Simulation summary

Al2ZnAu2La (11-20) (space group P-3m1), t_film = 4.4 Å / HSE06 hybrid DFT / theoretical band gap 0.00 eV
Sc4InGaN2 (space group P-6m2), (11-20) surface, 8.0 Å film / HISS / theoretical band gap 0.00 eV